Calculated properties

B2 ScAl (Pm-3m) was studied in SevenNet-0 (machine-learned potential), where its Voigt–Reuss–Hill shear modulus equals 13.76 GPa, its Young's modulus (Voigt–Reuss–Hill average) equals 39.20 GPa, its C11 equals 89.53 GPa, its C12 equals 85.82 GPa, its C44 equals 37.44 GPa and its Poisson's ratio (Voigt–Reuss–Hill average) equals 0.425.